* MgHgZnS3 in P3m1, No. 156, (11-20) face, 7.9 Å thick film: HSE06@PBE CBM depth below vacuum 3.87 eV